r2SCAN0 run on Sr6HfO8 (Fm-3m, No. 225) finished: magnetization M = 0.0 μB per atom
r²SCAN run on Lu2UO6 (P2/c, No. 13) finished: magnetization M = 0.0 μB per atom
r²SCAN run on SmAg3Se3 (R-3) (remark: 4f moments left out) finished: magnetization M = 0.0 μB per atom
r²SCAN run on Ba3Ir4In4 (I-43m, No. 217) finished: magnetization M = 0.0 μB per atom